## an extra Ga atom in organosilicate glass (SiCOH) with one methyl group to three Si, charge 0, mean over cells' lowest sites
r²SCAN results
remark: this method missed its lab check; the glass is a bond-switching model
distance from Ga to its nearest atom: 2.83 Å